* Ir2SbAsSe2 (space group P21, no. 4): SCAN (remark: doubtful: it includes the strain energy of another functional's geometry) ΔE_mix vs. P213 IrSbSe and P213 IrAsSe 31.11 meV/atom